First-principles data

The ligand transfer F* + CH3COOH → CH3COO* + HF, which hands CH3COO to a top Hf atom (originally bonded to 6 F) on HfF4(100) (1.52 nm² cell) was studied in HSE06-D3(BJ)//r²SCAN+rVV10 (remark: r2SCAN+rVV10 missed its lab check on barriers; the product has a lower form), where its overall activation barrier including product desorption (maximum energy increase from any state to a subsequent one) equals 1.58 eV. The etch step *Pd + *Br → PdBr(g) (the Pd is an adatom, and takes Br from the terrace) on Pd(111) with a terrace Br density of 1.0 per nm² (1.05 nm² slab cell) was studied in rev-vdW-DF2//r²SCAN+rVV10 (remark: not checked against measurements; a higher saddle may lie on the way; its electronic state is in doubt; the open-shell product is less sure), where its overall activation barrier including product desorption (maximum energy increase from any state to a subsequent one) equals 3.33 eV.